MoCl5 adsorbed on Si(100)-(2×1), with one Cl on each dimer atom (coverage 0.85 per nm², intact) was studied in r²SCAN+rVV10, where its shortest adsorbate-surface Mo(ads)···Cl(surf) contact (non-bonded) equals 4.05 Å and its largest change in Mo-Cl bond length on adsorption equals 0.006 Å.
Within r²SCAN+rVV10, MoF6 on chlorinated monoclinic HfO2(-111) with 2.3 singly coordinated (terminal) and 6.9 bridging Cl per nm² (adsorbed as the whole molecule, 0.76 per square nanometre) is found to have a shortest adsorbate-surface Mo(ads)···Cl(surf) contact (non-bonded) of 4.00 Å and a largest change in Mo-F bond length on adsorption of 0.009 Å.